[r²SCAN+rVV10] clean Rh(111) surface, reaction MoOCl4 → MoCl4* + O*, 0.99 nm² surface unit cell (remark: r2SCAN+rVV10's magnetism here may be an artefact): Bader charge of the reacting Rh atom at the transition state = 0.04 e, Bader charge of the reacting Mo atom at the transition state = 1.64 e, Bader charge of the reacting O atom at the transition state = -0.83 e